GGA-PBEsol run on base-centered orthorhombic (BCO) NiTi, (001) in-plane biaxial strain of -1% finished: lowest optical phonon at the zone centre (negative if imaginary) = 157.2 cm⁻¹